When the surface reaction CH3CH(CH3)OH_ads → CH3CH(CH2)OH_ads + H_ads on Mo(110) with 3.6 × 10¹⁴ cm⁻² of preadsorbed PF3 (1.12 nm² cell) is calculated with rev-vdW-DF2 (remark: this method missed its lab check on clean surfaces' barriers; any barrier to entering the layer is left out), the Ea,app (from the gas-phase reactant) is -0.77 eV.
When SiH3CH3* → SiH2CH3* + H* on Si-terminated C54-TiSi2(111) with preadsorbed C6H6 at 1.7 nm⁻² (1.82 nm² cell) is calculated with RPBE//rev-vdW-DF2 (remark: any barrier to entering the layer is left out), the Ea,app (from the gas-phase reactant) is 0.40 eV.
When the reaction (CH3)3CNH2* → CH3C(CH2)(CH3)NH2* + H* on Ru(0001) precovered with 7.9 CO per nm² (1.02 nm² cell) is calculated with rev-vdW-DF2 (remark: this method missed its lab check on clean surfaces' barriers; any barrier to entering the layer is left out), the Ea,app (from the gas-phase reactant) is -1.35 eV.
We ran optB88-vdW//rev-vdW-DF2 on the surface reaction HCOOH(ads) → HCOO(ads) + H(ads) on Cp-covered Rh(111) (1.3 Cp nm⁻²) (1.57 nm² cell) (remark: the same calculation in rev-vdW-DF2 missed its lab check on clean surfaces' barriers; any barrier to entering the layer is left out) and found that its Ea,app (from the gas-phase reactant) is -0.49 eV.
When the reaction Ir(EtCp)(CO)2* → Ir(CO)2* + (EtCp)* on Ir(111) precovered with 5.6 CO per nm² (1.61 nm² cell) is calculated with rev-vdW-DF2 (remark: this method missed its lab check on clean surfaces' barriers; any barrier to entering the layer is left out), the Ea,app (from the gas-phase reactant) is -2.41 eV.